Calculated properties

Crystal  System  Functional  Remark  Result
the gas-phase ligand exchange RuOF4 + Al(CH3)2Cl → RuOClF3 + Al(CH3)2F  -  CCSD(T)//ωB97X-D3(BJ)  not checked against measurements; its basis overbinds saddles with such heavy atoms, so the barrier is probably too low  transition-state enthalpy at 298 K (relative to the separated reactants, singlet path, step 1 of 2) -43.0 kJ/mol
gas-phase N2H4 activation by IrCl3 through oxidative addition to yield Ir(NH2)2Cl3  -  r2SCAN-D4//ωB97X-D3(BJ)  the same calculation in ωB97M-V missed its lab check on activation energies; DFT didn't confirm the whole path; part of the path wasn't followed, so the barrier may be higher; strong spin-orbit coupling is left out  transition-state enthalpy at 298 K (relative to the separated reactants, singlet path, step 2 of 2) -123.3 kJ/mol
gas-phase silylation Ni(Me-amd)2 + Si2H6 → Ni(Me-amd)(SiH3) + SiH3N(C(CH3)(NCH3))(CH3)  Me-amd: N,N'-dimethylacetamidinate  PBE0-D3(BJ)//ωB97X-D3(BJ)  not checked against measurements; spin-contaminated; a far lower saddle may exist  transition-state enthalpy at 298 K (relative to the separated reactants, singlet path, step 2 of 2) 22.9 kJ/mol
gas-phase ligand exchange Ni(CH2CHCH2)Cp + SiH2I2 → NiCpI + SiH2ICH2CHCH2  -  r2SCAN-D4//ωB97X-D3(BJ)  not checked against measurements; part of the path wasn't followed, so the barrier may be higher  transition-state enthalpy at 298 K (relative to the separated reactants, singlet path, step 2 of 2) 67.2 kJ/mol
vapor-phase ligand metathesis of TaCl<sub>5</sub> with Ga(CH<sub>3</sub>)<sub>3</sub> giving Ta(CH<sub>3</sub>)Cl<sub>4</sub> and Ga(CH<sub>3</sub>)<sub>2</sub>Cl  -  PBE0-D3(BJ)//ωB97X-D3(BJ)  not checked against measurements  transition-state enthalpy at 298 K (relative to the separated reactants, singlet path, step 1 of 2) -20.0 kJ/mol
gas-phase reaction Hf(CH3O)(MeCp)2(CH3) + HOSiH2OSiH2OH → Hf(OSiH2OSiH2OH)(CH3O)(MeCp)(CH3) + MeCpH  path: direct proton transfer from the second OH; second reactant: a molecular model of a pair of neighbouring silanols; surface modeled: silica; MeCpH: 1-methylcyclopentadiene  PW6B95-D3(BJ)//ωB97X-D3(BJ)  not checked against measurements; part of the path wasn't followed, so the barrier may be higher  transition-state enthalpy at 298 K (relative to the separated reactants, singlet path, step 1 of 2) 30.4 kJ/mol
formation of Mo(BCl<sub>2</sub>O)Cl<sub>4</sub> from MoOCl<sub>3</sub> and BCl<sub>3</sub> via gas-phase addition  -  CCSD(T)//ωB97X-D3(BJ)  not checked against measurements; its basis overbinds saddles with such heavy atoms, so the barrier is probably too low  transition-state enthalpy at 298 K (relative to the separated reactants, doublet path, step 1 of 2) 2.8 kJ/mol
the gas-phase silylation Mo(N(CH3)2)4 + SiH2Cl2 → Mo(N(CH3)2)3(SiHCl2) + HN(CH3)2  -  ωB97M-V//ωB97X-D3(BJ)  not checked against measurements; part of the path wasn't followed, so the barrier may be higher  transition-state enthalpy at 298 K (relative to the separated reactants, singlet path, step 2 of 2) 92.6 kJ/mol
protonolysis reaction Ta(OH)<sub>2</sub>I<sub>3</sub>(g) + H<sub>2</sub>O(g) → Ta(OH)<sub>3</sub>I<sub>2</sub>(g) + HI(g)  -  ωB97M-V//ωB97X-D3(BJ)  this method missed its lab check on activation energies  transition-state enthalpy at 298 K (relative to the separated reactants, singlet path, step 2 of 2) -22.9 kJ/mol
protonolysis reaction PtF<sub>6</sub>(g) + CH<sub>3</sub>CH<sub>2</sub>OH(g) → Pt(CH<sub>3</sub>CH<sub>2</sub>O)F<sub>5</sub>(g) + HF(g)  -  PBE0-D3(BJ)//ωB97X-D3(BJ)  the same calculation in ωB97M-V missed its lab check on activation energies; strong spin-orbit coupling is left out  transition-state enthalpy at 298 K (relative to the separated reactants, triplet path, step 2 of 2) -32.0 kJ/mol
gas-phase ligand exchange Rh(C2H4)2(acac) + AlCl3 → Rh(C2H4)2Cl + Al(acac)Cl2  acac: acetylacetonate  ωB97M-V//ωB97X-D3(BJ)  not checked against measurements  transition-state enthalpy at 298 K (relative to the separated reactants, singlet path, step 2 of 2) -140.6 kJ/mol
the gas-phase ligand exchange Ni(CH2CHCH2)Cp + BCl3 → NiCpCl + BCl2CH2CHCH2  -  PW6B95-D3(BJ)//ωB97X-D3(BJ)  not checked against measurements; spin-contaminated  transition-state enthalpy at 298 K (relative to the separated reactants, singlet path, step 1 of 2) 33.9 kJ/mol
the gas-phase ligand exchange MoO2(CH3)Cl + Al(CH3)3 → MoO2(CH3)2 + Al(CH3)2Cl  -  ωB97M-V//ωB97X-D3(BJ)  not checked against measurements; the saddle lies below the separated products; part of the path wasn't followed, so the barrier may be higher  transition-state enthalpy at 298 K (relative to the separated reactants, singlet path) -49.5 kJ/mol
gas-phase oxidative addition of CH<sub>4</sub> to Ru(C<sub>6</sub>H<sub>6</sub>) to form RuH(C<sub>6</sub>H<sub>6</sub>)(CH<sub>3</sub>)  -  r2SCAN-D4//ωB97X-D3(BJ) (ωB97X-V for some structures)  the same calculation in ωB97M-V missed its lab check on activation energies; spin-contaminated; a lower saddle may exist; a far lower saddle may exist  transition-state enthalpy at 298 K (relative to the separated reactants, singlet path, step 2 of 2) 0.3 kJ/mol
gas-phase protolysis Pt(MeCp)(CH3)3 + HBr → Pt(MeCp)(CH3)2Br + CH4  -  PW6B95-D3(BJ)//ωB97X-D3(BJ)  the same calculation in ωB97M-V missed its lab check on activation energies  transition-state enthalpy at 298 K (relative to the separated reactants, singlet path, step 2 of 2) 73.7 kJ/mol
the gas-phase addition MoO2(acac)2 + BH3 → MoH(O)(BH2O)(acac)2  acac: acetylacetonate  PBE0-D3(BJ)//ωB97X-D3(BJ)  not checked against measurements  transition-state enthalpy at 298 K (relative to the separated reactants, singlet path, step 1 of 2) -46.3 kJ/mol
gas-phase ligand exchange between WCl<sub>6</sub> and Al(N(CH<sub>3</sub>)<sub>2</sub>)3 to form W(N(CH<sub>3</sub>)<sub>2</sub>)Cl<sub>5</sub> and Al(N(CH<sub>3</sub>)<sub>2</sub>)2Cl  -  r2SCAN-D4//ωB97X-D3(BJ) (ωB97X-V for some structures)  not checked against measurements  transition-state enthalpy at 298 K (relative to the separated reactants, singlet path, step 1 of 2) -21.9 kJ/mol
the gas-phase insertion NiCl2 + SiHCl → Ni(SiHCl2)Cl  -  PW6B95-D3(BJ)//ωB97X-D3(BJ)  the same calculation in ωB97M-V missed its lab check on activation energies; spin-contaminated; part of the path wasn't followed, so the barrier may be higher  transition-state enthalpy at 298 K (relative to the separated reactants, singlet path) -96.5 kJ/mol
the gas-phase silylation Rh(EtCp)(cod) + SiH4 → Rh(SiH3)(cod) + EtCpH  EtCpH: 1-ethylcyclopentadiene, cod: 1,5-cyclooctadiene  PW6B95-D3(BJ)//ωB97X-D3(BJ)  not checked against measurements; part of the path wasn't followed, so the barrier may be higher; a lower saddle may exist  transition-state enthalpy at 298 K (relative to the separated reactants, singlet path, step 2 of 2) 134.6 kJ/mol
vapor-phase ligand metathesis of RuH<sub>2</sub>Cl<sub>2</sub> with SiH<sub>4</sub> giving RuH<sub>3</sub>Cl and SiH<sub>3</sub>Cl  -  CCSD(T)//ωB97X-D3(BJ)  not checked against measurements; DFT didn't confirm the whole path; its basis overbinds saddles with such heavy atoms, so the barrier is probably too low  transition-state enthalpy at 298 K (relative to the separated reactants, singlet path, step 2 of 2) 11.5 kJ/mol
gas-phase ligand exchange Ru(CH3)Cp(CO)2 + GeH4 → RuHCp(CO)2 + GeH3CH3  -  ωB97M-V//ωB97X-D3(BJ)  not checked against measurements; part of the path wasn't followed, so the barrier may be higher; a far lower saddle may exist  transition-state enthalpy at 298 K (relative to the separated reactants, singlet path, step 1 of 2) 194.3 kJ/mol
gas-phase ligand-exchange reaction (C5H5)Mo(CO)2(C3H5) + GeH<sub>4</sub> → (C5H5)Mo(CO)2H + GeH<sub>3</sub>CH<sub>2</sub>CHCH<sub>2</sub>  -  PBE0-D3(BJ)//ωB97X-D3(BJ)  not checked against measurements  transition-state enthalpy at 298 K (relative to the separated reactants, singlet path, step 2 of 2) 159.9 kJ/mol
gas-phase ligand exchange Ir(EtCp)(CO)2 + AlCl3 → IrCl(CO)2 + Al(EtCp)Cl2  -  PW6B95-D3(BJ)//ωB97X-D3(BJ)  not checked against measurements  transition-state enthalpy at 298 K (relative to the separated reactants, singlet path, step 1 of 2) 27.0 kJ/mol
the gas-phase ligand exchange Ir(hfac)(CO)2 + BH3 → IrH(CO)2 + BH2OC(CF3)(CHC(CF3)(O))  hfac: hexafluoroacetylacetonate  r2SCAN-D4//ωB97X-D3(BJ)  not checked against measurements  transition-state enthalpy at 298 K (relative to the separated reactants, singlet path, step 2 of 2) -41.8 kJ/mol
gas-phase reaction (cod)Ir(acac) + SiH<sub>2</sub>Cl<sub>2</sub> → (cod)Ir(SiHCl<sub>2</sub>) + acacH  Hacac: acetylacetone (enol), acac: acetylacetonate, cod: 1,5-cyclooctadiene  PBE0-D3(BJ)//ωB97X-D3(BJ)  not checked against measurements  transition-state enthalpy at 298 K (relative to the separated reactants, singlet path, step 1 of 2) -0.1 kJ/mol
gas-phase ligand exchange MoCp2Cl2 + AlCl3 → MoCpCl3 + AlCpCl2  -  ωB97M-V//ωB97X-D3(BJ)  not checked against measurements; spin-contaminated  transition-state enthalpy at 298 K (relative to the separated reactants, singlet path, step 1 of 2) 71.6 kJ/mol
protonolysis reaction MoO(NH<sub>2</sub>)<sub>2</sub>Cl<sub>2</sub>(g) + NH<sub>3</sub>(g) → MoO(NH<sub>2</sub>)<sub>3</sub>Cl(g) + HCl(g)  -  PW6B95-D3(BJ)//ωB97X-D3(BJ)  the same calculation in ωB97M-V missed its lab check on activation energies; a lower saddle may exist  transition-state enthalpy at 298 K (relative to the separated reactants, singlet path, step 2 of 2) 41.0 kJ/mol
protonolysis reaction SiH<sub>2</sub>INH<sub>2</sub>(g) + NH<sub>3</sub>(g) → SiH<sub>2</sub>(NH<sub>2</sub>)<sub>2</sub>(g) + HI(g)  -  CCSD(T)//ωB97X-D3(BJ)  the same calculation in ωB97M-V missed its lab check on activation energies; a lower saddle may exist; its basis overbinds saddles with such heavy atoms, so the barrier is probably too low  transition-state enthalpy at 298 K (relative to the separated reactants, singlet path, step 1 of 2) 38.5 kJ/mol
vapor-phase ligand metathesis of MoH(O)<sub>2</sub>Cl with AlH<sub>3</sub> giving MoH<sub>2</sub>(O)<sub>2</sub> and AlH<sub>2</sub>Cl  -  ωB97M-V//ωB97X-D3(BJ)  not checked against measurements; one step's saddle wasn't found in DFT  transition-state enthalpy at 298 K (relative to the separated reactants, singlet path, step 1 of 2) -90.5 kJ/mol
gas-phase ligand exchange Co(EtCp)2 + AlH3 → CoH(EtCp) + AlH2(EtCp)  -  r2SCAN-D4//ωB97X-D3(BJ)  not checked against measurements  transition-state enthalpy at 298 K (relative to the separated reactants, quartet path, step 1 of 2) 21.5 kJ/mol
gas-phase reaction Ti(N(CH3)2)4 + Si(NH2)4 → Ti(N(CH3)2)3(NH2) + Si(NH2)3(N(CH3)2)  second reactant: a molecular model of an amino group; surface modeled: silicon nitride  PBE0-D3(BJ)//ωB97X-D3(BJ)  not checked against measurements; DFT didn't confirm the whole path; a lower saddle may exist  transition-state enthalpy at 298 K (relative to the separated reactants, singlet path, step 2 of 2) 40.2 kJ/mol
vapor-phase ligand metathesis of ReF<sub>6</sub> with BCl<sub>3</sub> giving ReClF<sub>5</sub> and BCl<sub>2</sub>F  -  PBE0-D3(BJ)//ωB97X-D3(BJ)  not checked against measurements; strong spin-orbit coupling is left out  transition-state enthalpy at 298 K (relative to the separated reactants, doublet path, step 2 of 2) 53.0 kJ/mol